DFT results

| Crystal | Symmetry | Case | Theory | Remark | Result |
|---|---|---|---|---|---|
| nickel disulphide | #58 | - | r2SCAN | - | density of states within about 0.2 eV of the Fermi level 0.751 states/eV per atom |
| Ge1 Ta1 | #63 | using the HfGe cell parameters | PBEsol | - | density of states within about 0.2 eV of the Fermi level 0.685 states/eV per atom; Drude plasma energy (mean over directions) 5.214 eV; resistivity times mean free path, ρλ (mean over directions) 10.01 10⁻¹⁶ Ω m² |
| Co1 Cr1 Fe1 Si1 | #216 | - | MS2 | doubtful | density of states within about 0.2 eV of the Fermi level 0.494 states/eV per atom; mean Fermi velocity 2.551 10⁵ m/s; spin polarisation near the Fermi level 70.63 %; largest spin moment on one atom 2.510 μB |
| NiCu5 | P2/m | - | optB86b-vdW | - | density of states within about 0.2 eV of the Fermi level 0.421 states/eV per atom |
| Ba2 Cu1 Ge6 Ni1 | #38 | under 8 GPa | HISS+SOC | - | density of states within about 0.2 eV of the Fermi level 0.240 states/eV per atom |
| nickel monoselenide | #166 | using the NiTe cell parameters | HSEsol | - | density of states within about 0.2 eV of the Fermi level 0.591 states/eV per atom; mean Fermi velocity 4.808 10⁵ m/s |
| Na2 S1 Sn1 Te2 | #156 | - | r2SCAN | doubtful | density of states within about 0.2 eV of the Fermi level 0.518 states/eV per atom |
| Ge4Si3C | Pm | -1.2% biaxial strain in the (100) plane | SCAN | - | density of states within about 0.2 eV of the Fermi level 0.108 states/eV per atom |
| C1 N2 V6 | #162 | using the Ta₆CN₂ cell parameters | MS-PBEl | - | density of states within about 0.2 eV of the Fermi level 0.744 states/eV per atom |
| Ba1 Ga1 Ni1 Pd1 | #160 | - | HSE06 | - | density of states within about 0.2 eV of the Fermi level 0.345 states/eV per atom; mean Fermi velocity 5.492 10⁵ m/s |
| Ag3 V2 Zn1 | #123 | using the V₂Pt₃Zn cell parameters | r2SCAN | - | density of states within about 0.2 eV of the Fermi level 0.865 states/eV per atom; Drude plasma energy (mean over directions) 5.486 eV; Drude plasma energy (in the basal plane) 6.162 eV; Drude plasma energy (along c) 3.789 eV; resistivity times mean free path, ρλ (mean over directions) 8.057 10⁻¹⁶ Ω m²; resistivity times mean free path, ρλ (in the basal plane) 6.201 10⁻¹⁶ Ω m² |
| Ga4NAs3 | Amm2 | on the lattice of Al4NAs3 | r²SCAN+D3(BJ) | - | density of states within about 0.2 eV of the Fermi level 0.095 states/eV per atom |
| Cu2 S1 Te1 | #160 | - | HSE06 | doubtful: it relaxed to a cell whose proportions differ from the given one's by over 8% | density of states within about 0.2 eV of the Fermi level 0.500 states/eV per atom; mean Fermi velocity 6.612 10⁵ m/s |
| Bi1 Ce2 O2 | #139 | - | PBEsol+SOC | - | density of states within about 0.2 eV of the Fermi level 2.448 states/eV per atom; largest spin moment on one atom 0.497 μB; largest orbital moment on one atom, in size 0.576 μB |
| C1 Ge1 Si2 | #186 | - | HSE06 | - | density of states within about 0.2 eV of the Fermi level 0.114 states/eV per atom |
| Hf2 Se4 Ta1 Te2 | #156 | - | r²SCAN+rVV10 | - | density of states within about 0.2 eV of the Fermi level 0.352 states/eV per atom |